- Ti3AlC2 (titanium aluminum carbide) (P6_3/mmc): LDA DOS within ~0.4 eV of EF 0.339 states/eV per atom
- Pb6C5Ge (P31m): GGA-PBE DOS within ~0.4 eV of EF 0.090 states/eV per atom
- W3MoB8 (tungsten molybdenum boride) (P3m1): optB86b-vdW DOS within ~0.4 eV of EF 0.284 states/eV per atom
- Sc5Al2P7 (scandium aluminum phosphide) (C2/m), biaxial ε∥ = -1%, (010) plane: vdW-DF-cx DOS within ~0.4 eV of EF 0.162 states/eV per atom, total energy per atom referenced to zero strain 2.853 meV atom⁻¹, average in-plane normal stress (+ tensile, − compressive) -2.622 GPa
- Ti4Nb3Al9 intermetallic (P4/mmm), ε_biax = -3% in the (001) plane, all other strains zero: GGA-PBE DOS within ~0.4 eV of EF 0.602 states/eV per atom
- ZrSn3S6Te2 (Cm), biaxial ε∥ = +3.6%, (001) plane: r²SCAN DOS within ~0.4 eV of EF 0.196 states/eV per atom
- ZnGa4 (Ccce), on the lattice of AuGa4: GGA-PBE DOS within ~0.4 eV of EF 0.404 states/eV per atom
- Cu2NiS3 (copper nickel sulfide) (P-6m2): r²SCAN DOS within ~0.4 eV of EF 0.479 states/eV per atom, degree of spin polarisation around EF -37.73 %, highest spin moment of any atom 0.948 μB